{"compound": "reaction Al(Me-amd)Cl* → AlCl* + Me-amd* on Al/Cu-terminated η2-CuAl(001) (axes b < c < a)", "system": "Me-amd: N,N'-dimethylacetamidinate", "method": "harmonic transition-state theory on optB88-vdW//rev-vdW-DF2", "remark": "the same calculation in rev-vdW-DF2 missed its lab check on barriers; the saddle has no imaginary mode on a rigid slab", "base-10 logarithm of the forward reaction rate constant in s⁻¹ at 200 °C": 2.9, "base-10 logarithm of the forward reaction rate constant in s⁻¹ at 300 °C": 4.9, "base-10 logarithm of the forward reaction rate constant in s⁻¹ at 400 °C": 6.2, "log10 of the reverse rate coefficient in s⁻¹ per surface site at 300 °C, for unit coverages of the reacting species": 8.1}
{"compound": "the reaction Mo(N(CH3)2)4* → Mo(CH3NCH2)(N(CH3)2)3* + H* on Si-terminated tetragonal MoSi2(112) precovered with 3.6 N(CH3)2 per nm²", "system": "1.65 nm² cell", "method": "harmonic transition-state theory on r²SCAN+rVV10//rev-vdW-DF2", "remark": "the same calculation in rev-vdW-DF2 missed its lab check on clean surfaces' barriers; may be too fast, as any rise to the separated fragments isn't counted", "base-10 logarithm of the forward reaction rate constant in s⁻¹ at 200 °C": 3.2, "base-10 logarithm of the forward reaction rate constant in s⁻¹ at 300 °C": 4.9, "base-10 logarithm of the forward reaction rate constant in s⁻¹ at 400 °C": 6.0, "log10 of the reactive sticking probability at 300 °C, assuming no blocking by the layer": -7.0}
{"compound": "reaction Ni(tmeda)Cl* → NiCl* + tmeda* on Al-terminated Ni2Al3(10-11)", "system": "tmeda: tetramethylethylenediamine", "method": "harmonic transition-state theory on r²SCAN+rVV10//rev-vdW-DF2", "remark": "the same calculation in rev-vdW-DF2 missed its lab check on barriers; the saddle is mainly another motion than the bond's breaking", "base-10 logarithm of the forward reaction rate constant in s⁻¹ at 200 °C": 5.8, "base-10 logarithm of the forward reaction rate constant in s⁻¹ at 300 °C": 7.1, "base-10 logarithm of the forward reaction rate constant in s⁻¹ at 400 °C": 8.0, "log10 of the reverse rate coefficient in s⁻¹ per surface site at 300 °C, for unit coverages of the reacting species": 9.7}
{"compound": "the reaction HCO* → CH* + O* on Si-terminated HfSi(210) (axes b < c < a)", "method": "harmonic transition-state theory on RPBE//rev-vdW-DF2", "base-10 logarithm of the forward reaction rate constant in s⁻¹ at 200 °C": 4.3, "base-10 logarithm of the forward reaction rate constant in s⁻¹ at 300 °C": 5.8, "base-10 logarithm of the forward reaction rate constant in s⁻¹ at 400 °C": 6.9, "log10 of the reverse rate coefficient in s⁻¹ per surface site at 300 °C, for unit coverages of the reacting species": -6.8}
{"compound": "reaction Ni(iPr-dad)2* → Ni(iPr-dad)* + iPr-dad* on Ni/Si-terminated NiSi(111) precovered with 1.3 N(CH3)2 per nm²", "system": "1.54 nm² cell, iPr-dad: 1,4-diisopropyl-1,4-diazabutadiene", "method": "harmonic transition-state theory on optB88-vdW//rev-vdW-DF2", "remark": "the same calculation in rev-vdW-DF2 missed its lab check on clean surfaces' barriers; the barrier may be too high, as the path starts above the reactants' lowest state; DFT didn't follow the whole path; may be too fast, as any rise to the separated fragments isn't counted", "base-10 logarithm of the forward reaction rate constant in s⁻¹ at 200 °C": 3.4, "base-10 logarithm of the forward reaction rate constant in s⁻¹ at 300 °C": 4.9, "base-10 logarithm of the forward reaction rate constant in s⁻¹ at 400 °C": 5.9}
{"compound": "MoOCl3(ads) → MoCl3(ads) + O(ads) on Mo(110) at a CO precoverage of 10.7 nm⁻²", "system": "supercell area of 1.12 nm²", "method": "harmonic transition-state theory on rev-vdW-DF2", "remark": "this method missed its lab check on clean surfaces' barriers; an adsorbed state may be short-lived; it may split as it lands; the saddle has no imaginary mode on a rigid slab; an earlier saddle may be higher; may be too fast, as any rise to the separated fragments isn't counted", "base-10 logarithm of the forward reaction rate constant in s⁻¹ at 200 °C": 12.2, "base-10 logarithm of the forward reaction rate constant in s⁻¹ at 300 °C": 12.2, "base-10 logarithm of the forward reaction rate constant in s⁻¹ at 400 °C": 12.2}
{"compound": "Ta(CH3)3Cl2* → Ta(CH2)(CH3)2Cl2* + H* on the Si-terminated TaSi2(10-12) surface with 6.5 CH3/nm² preadsorbed", "system": "supercell area of 1.53 nm²", "method": "harmonic transition-state theory on RPBE//rev-vdW-DF2", "remark": "the surface itself rearranges; the layer rearranges into a higher form than its reference, and a lower one may exist; a lower path, on which other bonds change too, may exist; may be too fast, as any rise to the separated fragments isn't counted; the reactant is unbound in this method, so this means little", "base-10 logarithm of the forward reaction rate constant in s⁻¹ at 200 °C": -32.7, "base-10 logarithm of the forward reaction rate constant in s⁻¹ at 300 °C": -25.6, "base-10 logarithm of the forward reaction rate constant in s⁻¹ at 400 °C": -20.6}
{"compound": "reaction chd* → cyclo[CH2CHCHCHCHCH]* + H* on Ir(111) precovered with 1.9 (EtCp) per nm²", "system": "1.61 nm² cell, chd: 1,3-cyclohexadiene", "method": "harmonic transition-state theory on rev-vdW-DF2", "remark": "this method missed its lab check on clean surfaces' barriers; may be too fast, as any rise to the separated fragments isn't counted", "base-10 logarithm of the forward reaction rate constant in s⁻¹ at 200 °C": 8.8, "base-10 logarithm of the forward reaction rate constant in s⁻¹ at 300 °C": 9.5, "base-10 logarithm of the forward reaction rate constant in s⁻¹ at 400 °C": 10.0}
{"compound": "the reaction SiH3Cl* → SiH2Cl* + H* on Ru/Si-terminated CsCl-type RuSi(110) precovered with 6.2 CO per nm²", "system": "0.97 nm² cell", "method": "harmonic transition-state theory on r²SCAN+rVV10//rev-vdW-DF2", "remark": "the same calculation in rev-vdW-DF2 missed its lab check on clean surfaces' barriers; it may split as it lands", "base-10 logarithm of the forward reaction rate constant in s⁻¹ at 200 °C": 6.3, "base-10 logarithm of the forward reaction rate constant in s⁻¹ at 300 °C": 7.5, "base-10 logarithm of the forward reaction rate constant in s⁻¹ at 400 °C": 8.3}
{"compound": "dissociation of adsorbed RhCl(CO) into adsorbed Rh(CO) and Cl on Rh(100)", "method": "harmonic transition-state theory on r²SCAN+rVV10//rev-vdW-DF2", "remark": "the same calculation in rev-vdW-DF2 missed its lab check on barriers", "base-10 logarithm of the forward reaction rate constant in s⁻¹ at 200 °C": 11.0, "base-10 logarithm of the forward reaction rate constant in s⁻¹ at 300 °C": 11.2, "base-10 logarithm of the forward reaction rate constant in s⁻¹ at 400 °C": 11.3, "log10 of the reverse rate coefficient in s⁻¹ per surface site at 300 °C, for unit coverages of the reacting species": 10.4}
{"compound": "decomposition of Al(CH3)2(Cp)* into Al(CH3)2* and (Cp)* on Al/Rh-terminated RhAl(110)", "method": "harmonic transition-state theory on optB88-vdW//rev-vdW-DF2", "remark": "the same calculation in rev-vdW-DF2 missed its lab check on barriers; an adsorbate's ring lies on the surface, and has nearly left its metal; only an estimate, as no saddle converged", "base-10 logarithm of the forward reaction rate constant in s⁻¹ at 200 °C": 12.1, "base-10 logarithm of the forward reaction rate constant in s⁻¹ at 300 °C": 12.4, "base-10 logarithm of the forward reaction rate constant in s⁻¹ at 400 °C": 12.6}
{"compound": "the reaction RuCp2* → Ru(cyclo[CCHCHCHCH])(Cp)* + H* on Ru(10-15) precovered with 1.8 (Cp) per nm²", "system": "1.69 nm² cell", "method": "harmonic transition-state theory on RPBE//rev-vdW-DF2", "remark": "an adsorbate's ring lies on the surface, and has nearly left its metal; may be too fast, as any rise to the separated fragments isn't counted; the reactant is unbound in this method, so this means little", "base-10 logarithm of the forward reaction rate constant in s⁻¹ at 200 °C": 10.2, "base-10 logarithm of the forward reaction rate constant in s⁻¹ at 300 °C": 10.8, "base-10 logarithm of the forward reaction rate constant in s⁻¹ at 400 °C": 11.1}
{"compound": "dissociation of adsorbed Ti(C6H6)2 into adsorbed Ti(C6H6) and C6H6 on the Si-terminated (111) surface of C54 TiSi2 carrying 5.5 I atoms per nm²", "system": "supercell area of 1.82 nm²", "method": "harmonic transition-state theory on r²SCAN+rVV10//rev-vdW-DF2", "remark": "the same calculation in rev-vdW-DF2 missed its lab check on clean surfaces' barriers; DFT didn't follow the whole path; may be too fast, as any rise to the separated fragments isn't counted", "base-10 logarithm of the forward reaction rate constant in s⁻¹ at 200 °C": 10.1, "base-10 logarithm of the forward reaction rate constant in s⁻¹ at 300 °C": 10.6, "base-10 logarithm of the forward reaction rate constant in s⁻¹ at 400 °C": 11.0, "log10 of the reactive sticking probability at 300 °C, assuming no blocking by the layer": 0.0}
{"compound": "reaction Si2H6* → SiH3SiH2* + H* on Si-terminated PtSi(011) (axes b < a < c) precovered with 3.8 CH2CHCH2 per nm²", "system": "supercell area of 1.58 nm²", "method": "harmonic transition-state theory on rev-vdW-DF2", "remark": "this method missed its lab check on clean surfaces' barriers; the saddle has no imaginary mode on a rigid slab; the barrier may be too low, as DFT didn't follow the whole path", "base-10 logarithm of the forward reaction rate constant in s⁻¹ at 200 °C": 4.9, "base-10 logarithm of the forward reaction rate constant in s⁻¹ at 300 °C": 5.9, "base-10 logarithm of the forward reaction rate constant in s⁻¹ at 400 °C": 6.6, "log10 of the reverse rate coefficient in s⁻¹ per surface site at 300 °C, for unit coverages of the reacting species": 2.2, "log10 of the reactive sticking probability at 300 °C, assuming no blocking by the layer": -6.2}
{"compound": "surface reaction SiIOCH(CH3)2_ads → CH3CH(CH3)O_ads + SiI_ads at the Si/Ti-terminated (0001) surface of Ti5Si3", "method": "harmonic transition-state theory on r²SCAN+rVV10//rev-vdW-DF2", "remark": "the same calculation in rev-vdW-DF2 missed its lab check on barriers; run without spin, with rev-vdW-DF2's change with spin added; the program warned about an electronic state; the barrier may be too low, as DFT didn't follow the whole path", "base-10 logarithm of the forward reaction rate constant in s⁻¹ at 200 °C": 6.4, "base-10 logarithm of the forward reaction rate constant in s⁻¹ at 300 °C": 7.6, "base-10 logarithm of the forward reaction rate constant in s⁻¹ at 400 °C": 8.4, "log10 of the reverse rate coefficient in s⁻¹ per surface site at 300 °C, for unit coverages of the reacting species": 0.3}
{"compound": "surface reaction CH3OH_ads → CH3_ads + OH_ads at the Co/Si-terminated (110) surface of CoSi2", "method": "harmonic transition-state theory on RPBE//rev-vdW-DF2", "base-10 logarithm of the forward reaction rate constant in s⁻¹ at 200 °C": 2.7, "base-10 logarithm of the forward reaction rate constant in s⁻¹ at 300 °C": 4.8, "base-10 logarithm of the forward reaction rate constant in s⁻¹ at 400 °C": 6.2, "log10 of the reverse rate coefficient in s⁻¹ per surface site at 300 °C, for unit coverages of the reacting species": -5.7, "reactive sticking coefficient at 300 °C (log10)": -10.4}
{"compound": "the reaction SiH4* + Cl* → SiH3* + HCl* on Si-terminated NbSi2(10-12) precovered with 9.1 Cl per nm²", "system": "1.53 nm² cell", "method": "harmonic transition-state theory on r²SCAN+rVV10//rev-vdW-DF2", "remark": "the same calculation in rev-vdW-DF2 missed its lab check on clean surfaces' barriers; the surface itself rearranges; an adsorbed state may be short-lived; the layer rearranges into a higher form than its reference, and a lower one may exist; the layer has a lower arrangement that the search missed; the barrier may be too high, as the path starts above the reactants' lowest state; the search may have missed a lower arrangement of the layer; may include a further rebuilding of the surface", "log10 of the forward rate constant in s⁻¹ at 200 °C, per site at unit coverages": -22.6, "log10 of the forward rate constant in s⁻¹ at 300 °C, per site at unit coverages": -16.8, "log10 of the forward rate constant in s⁻¹ at 400 °C, per site at unit coverages": -12.7}
{"compound": "reaction Al(N(CH3)2)2(EtCp)* → Al(N(CH3)2)(EtCp)* + N(CH3)2* on Al-terminated RuAl(100)", "method": "harmonic transition-state theory on RPBE//rev-vdW-DF2", "remark": "an adsorbate's ring lies on the surface, and has nearly left its metal", "base-10 logarithm of the forward reaction rate constant in s⁻¹ at 200 °C": 6.6, "base-10 logarithm of the forward reaction rate constant in s⁻¹ at 300 °C": 7.8, "base-10 logarithm of the forward reaction rate constant in s⁻¹ at 400 °C": 8.7}
{"compound": "reaction Sc(N(CH3)2)3* → Sc(N(CH3)2)2* + N(CH3)2* on Sc/Si-terminated ScSi(010) (axes c < a < b)", "method": "harmonic transition-state theory on optB88-vdW//rev-vdW-DF2", "remark": "the same calculation in rev-vdW-DF2 missed its lab check on barriers", "base-10 logarithm of the forward reaction rate constant in s⁻¹ at 200 °C": 3.1, "base-10 logarithm of the forward reaction rate constant in s⁻¹ at 300 °C": 4.9, "base-10 logarithm of the forward reaction rate constant in s⁻¹ at 400 °C": 6.1, "log10 of the reverse rate coefficient in s⁻¹ per surface site at 300 °C, for unit coverages of the reacting species": 11.7, "reactive sticking coefficient at 300 °C (log10)": 0.0}
{"compound": "CH3O* → CH3* + O* step on a θ-CuAl2(101) slab with mixed Al/Cu termination", "method": "harmonic transition-state theory on r²SCAN+rVV10//rev-vdW-DF2", "remark": "the same calculation in rev-vdW-DF2 missed its lab check on barriers", "base-10 logarithm of the forward reaction rate constant in s⁻¹ at 200 °C": -0.7, "base-10 logarithm of the forward reaction rate constant in s⁻¹ at 300 °C": 1.8, "base-10 logarithm of the forward reaction rate constant in s⁻¹ at 400 °C": 3.6, "log10 of the reverse rate coefficient in s⁻¹ per surface site at 300 °C, for unit coverages of the reacting species": -11.6}
{"compound": "NiCl2 + Al → AlCl + NiCl reaction with all species adsorbed on Ni(111)", "method": "harmonic transition-state theory on r²SCAN+rVV10//rev-vdW-DF2", "remark": "the same calculation in rev-vdW-DF2 missed its lab check on barriers; the saddle is only one stage's, and another may be higher; a lower minimum lies just before the saddle; DFT didn't follow the whole path", "log10 of the forward rate constant in s⁻¹ at 200 °C, per site at unit coverages": 13.0, "log10 of the forward rate constant in s⁻¹ at 300 °C, per site at unit coverages": 13.1, "log10 of the forward rate constant in s⁻¹ at 400 °C, per site at unit coverages": 13.1}
{"compound": "WOF3(ads) → WOF2(ads) + F(ads) on WSi2(112) (tetragonal, Si termination, O precoverage 12.9 nm⁻²)", "system": "supercell area of 1.24 nm²", "method": "harmonic transition-state theory on optB88-vdW//rev-vdW-DF2", "remark": "the same calculation in rev-vdW-DF2 missed its lab check on clean surfaces' barriers; the surface itself rearranges; the layer rearranges into a higher form than its reference, and a lower one may exist; may include a further rebuilding of the surface; may be too fast, as any rise to the separated fragments isn't counted; a reactant or product has no intact minimum; further bonds break past the saddle", "base-10 logarithm of the forward reaction rate constant in s⁻¹ at 200 °C": 12.4, "base-10 logarithm of the forward reaction rate constant in s⁻¹ at 300 °C": 12.5, "base-10 logarithm of the forward reaction rate constant in s⁻¹ at 400 °C": 12.5}
{"compound": "dissociation of adsorbed SiH2I2 into adsorbed SiHI2 and adsorbed H on the Si-terminated (011) surface of IrSi (b < a < c setting) precovered with 5.1 F per nm²", "system": "supercell area of 1.57 nm²", "method": "harmonic transition-state theory on optB88-vdW//rev-vdW-DF2", "remark": "the same calculation in rev-vdW-DF2 missed its lab check on clean surfaces' barriers; it may split as it lands; the saddle is mainly another motion than the bond's breaking", "base-10 logarithm of the forward reaction rate constant in s⁻¹ at 200 °C": 11.1, "base-10 logarithm of the forward reaction rate constant in s⁻¹ at 300 °C": 11.3, "base-10 logarithm of the forward reaction rate constant in s⁻¹ at 400 °C": 11.4}
{"compound": "the reaction Ti(N(CH3)2)2Cl2* → Ti(N(CH3)2)Cl2* + N(CH3)2* on Al-terminated γ-TiAl(110) precovered with 3.7 N(CH3)2 per nm²", "system": "1.37 nm² cell", "method": "harmonic transition-state theory on RPBE//rev-vdW-DF2", "remark": "the layer rearranges into a higher form than its reference, and a lower one may exist; may be too fast, as any rise to the separated fragments isn't counted; the reactant is unbound in this method, so this means little", "base-10 logarithm of the forward reaction rate constant in s⁻¹ at 200 °C": -47.5, "base-10 logarithm of the forward reaction rate constant in s⁻¹ at 300 °C": -38.0, "base-10 logarithm of the forward reaction rate constant in s⁻¹ at 400 °C": -31.2}